r2SCAN+U+rVV10 gives InMnLiBr<sub>4</sub> (P2<sub>1</sub>/m) a mean atomic volume of 29.1 Å3/atom. DFT-r2SCAN gives IrNi<sub>2</sub>Co (I-4m2) a magnitude of the Co spin magnetic moment with spin-orbit coupling of 2.11 μB, a magnitude of the Ni spin magnetic moment with spin-orbit coupling of 0.82 μB, a magnitude of the Ir spin magnetic moment with spin-orbit coupling of 0.80 μB and a net spin magnetic moment including spin–orbit interaction of 4.33 μB per formula unit.